| compound | space group | functional | result |
|---|---|---|---|
| ZnPd2Nb | #123 | r2SCAN meta-GGA | occupation n_4d per Nb atom 4.2; occupied Nb 4d band centre relative to E_F -2.27 eV; occupation n_4d per Pd atom 9.3; occupied Pd 4d band centre relative to E_F -3.58 eV; occupation n_3d per Zn atom 10; occupied Zn 3d band centre relative to E_F -7.49 eV |
| CsBaRhF6 | F-43m | r2SCAN with spin–orbit coupling | spin-orbit split-off energy 0.23 eV; energy separation of the spin-split valence bands 0.00 meV; spin splitting of the conduction band 0.00 meV |